Calculated properties

PET-MAD-S 1.6 (machine-learned potential) predicts that W$_3$Te$_4$ (space group P6$_3$/m) has a c$_{44}$ of 40.32 GPa, a Poisson's ratio (Voigt–Reuss–Hill average) of 0.231, an isotropic aggregate V$_P$ of 3.337 km s⁻¹, an aggregate shear-wave velocity V$_S$ of 1.973 km s⁻¹ and a Debye temperature from elastic constants of 224.2 K.
In experiments on Ti0.25Nb0.75 (alloy, Im-3m), the Debye temperature is 265 K (calorimetric, low-temperature specific heat). PET-MAD-S 1.6 (machine-learned potential) predicts that TiNb3 (space group P4/nmm) has a c$_{44}$ of 8.87 GPa, a Poisson's ratio (Voigt–Reuss–Hill average) of 0.445, an isotropic aggregate V$_P$ of 4.129 km s⁻¹, an aggregate shear-wave velocity V$_S$ of 1.304 km s⁻¹ and a Debye temperature from elastic constants of 168.7 K.